Simulation summary

According to SevenNet-l3i5+D3(BJ) (machine-learned potential), RuGd₇I₁₂ (space group R3̄) has a shear modulus (Hill average) of 8.26 GPa, a Young's modulus (Hill average) of 21.98 GPa, an elastic constant C11 of 33.75 GPa, an elastic constant C12 of 16.91 GPa, an elastic constant C13 of 16.06 GPa and an elastic constant C33 of 29.18 GPa.
At the PET-MAD-S 1.6 (machine-learned potential) level, AlCu₄Ti (space group Cmmm) shows a shear modulus (Hill average) of 54.44 GPa, a Young's modulus (Hill average) of 144.6 GPa, a Poisson's ratio (Hill average) of 0.328, a longitudinal speed of sound in a polycrystal of 5.442 km/s, a transverse speed of sound in a polycrystal of 2.752 km/s and an elastic Debye temperature of 394.0 K.
According to HSE06, FeMgRbCsH₆ (space group P3m1) has a shear modulus (Hill average) of 13.65 GPa, a Young's modulus (Hill average) of 34.08 GPa, an energy of mixing from Rb2MgFeH6 and Cs2MgFeH6 in the P-3m1 structure of 2.778 meV/atom, a Poisson's ratio (Hill average) of 0.248, a longitudinal speed of sound in a polycrystal of 3.569 km/s and a transverse speed of sound in a polycrystal of 2.066 km/s.
According to PET-OMAD-S (machine-learned potential), CuRu₂Ti₃ (space group P4/mmm) has a shear modulus (Hill average) of 76.04 GPa, a Young's modulus (Hill average) of 198.8 GPa, an elastic constant C11 of 307.1 GPa, an elastic constant C12 of 108.4 GPa, an elastic constant C13 of 126.5 GPa and an elastic constant C33 of 223.1 GPa.
According to r2SCAN, CoFe₂Nb₃Ti₆ (space group Cmmm) (remark: doubtful) has a shear modulus (Hill average) of 54.66 GPa, a Young's modulus (Hill average) of 145.7 GPa, a highest zone-centre vibration of the computed cell of 276.9 cm⁻¹, an energy of mixing from Ti2NbCo and Ti2NbFe in the P4/mmm structure of -26.57 meV/atom, a Poisson's ratio (Hill average) of 0.333 and a longitudinal speed of sound in a polycrystal of 5.745 km/s.
According to PET-MAD-S 1.6 (machine-learned potential), MgCaNa₂Br₆ (space group R3) has a shear modulus (Hill average) of 11.59 GPa, a Young's modulus (Hill average) of 30.14 GPa, an elastic constant C11 of 38.50 GPa, an elastic constant C12 of 16.17 GPa, an elastic constant C13 of 19.43 GPa and an elastic constant C33 of 38.77 GPa.
At the SevenNet-0 (machine-learned potential) level, Ti₂Sr₂AsSbOF₂ (space group I4mm) shows a shear modulus (Hill average) of 31.35 GPa, a Young's modulus (Hill average) of 82.14 GPa, an elastic constant C11 of 155.7 GPa, an elastic constant C12 of 72.66 GPa, an elastic constant C13 of 45.20 GPa and an elastic constant C33 of 73.38 GPa.
At the PET-OMAD-S+D3(BJ) (machine-learned potential) level, Bi3SbSe2Te4 (space group Pm) shows a shear modulus (Hill average) of 22.55 GPa, a Young's modulus (Hill average) of 57.86 GPa, a highest zone-centre vibration of the computed cell of 162.2 cm⁻¹, an energy of mixing from Sb2SeTe2 and Bi2SeTe2 in the R-3m structure of -0.110 meV/atom and a Poisson's ratio (Hill average) of 0.283.
According to SevenNet-l3i5 (machine-learned potential), InAuCuIrSc₄ (space group P2/m) has a shear modulus (Hill average) of 19.68 GPa, a Young's modulus (Hill average) of 54.57 GPa, a highest zone-centre vibration of the computed cell of 233.9 cm⁻¹, an energy of mixing from Sc4IrCu2In and Sc4IrAu2In in the R-3m structure of -0.732 meV/atom, a Poisson's ratio (Hill average) of 0.386 and a longitudinal speed of sound in a polycrystal of 3.643 km/s.
According to SevenNet-l3i5 (machine-learned potential), CaMgZn2Al (space group I-4m2) has a shear modulus (Hill average) of 17.99 GPa, a Young's modulus (Hill average) of 47.89 GPa, an elastic constant C11 of 59.43 GPa, an elastic constant C12 of 45.46 GPa, an elastic constant C13 of 34.17 GPa and an elastic constant C33 of 78.90 GPa.
At the PBEsol level, AuAgCs₂Te₂ (space group P6̄m2) shows a shear modulus (Hill average) of 14.56 GPa, a Young's modulus (Hill average) of 37.47 GPa, an elastic constant C11 of 68.85 GPa, an elastic constant C12 of 38.14 GPa, an elastic constant C13 of 11.36 GPa and an elastic constant C33 of 33.74 GPa.
According to SevenNet-0 (machine-learned potential), CrNaSe₂ (space group R3m) has a shear modulus (Hill average) of 21.52 GPa, a Young's modulus (Hill average) of 56.05 GPa, an elastic constant C11 of 84.51 GPa, an elastic constant C12 of 35.75 GPa, an elastic constant C13 of 26.85 GPa and an elastic constant C33 of 78.46 GPa.
At the MACE-MPA-0 (machine-learned potential) level, Ta8Pd (space group I4/mmm) shows a shear modulus (Hill average) of 51.63 GPa, a Young's modulus (Hill average) of 143.4 GPa, an elastic constant C11 of 273.1 GPa, an elastic constant C12 of 187.6 GPa, an elastic constant C13 of 187.6 GPa and an elastic constant C33 of 263.9 GPa.
According to PBEsol, SrAs2S4 (space group P1) has a shear modulus (Hill average) of 8.91 GPa, a Young's modulus (Hill average) of 23.52 GPa, a Poisson's ratio (Hill average) of 0.319, a longitudinal speed of sound in a polycrystal of 3.106 km/s, a transverse speed of sound in a polycrystal of 1.600 km/s and an elastic Debye temperature of 182.6 K.
At the SevenNet-l3i5 (machine-learned potential) level, BiTiSe₂ (space group P6̄m2) shows a shear modulus (Hill average) of 20.26 GPa, a Young's modulus (Hill average) of 54.58 GPa, an elastic constant C11 of 92.46 GPa, an elastic constant C12 of 50.78 GPa, an elastic constant C13 of 7.02 GPa and an elastic constant C33 of 237.9 GPa.
According to LDA, Si3Ge2Sn (space group I-4m2) has a shear modulus (Hill average) of 52.86 GPa, a Young's modulus (Hill average) of 129.4 GPa, an elastic constant C11 of 157.7 GPa, an elastic constant C12 of 26.16 GPa and an elastic constant C13 of 50.99 GPa.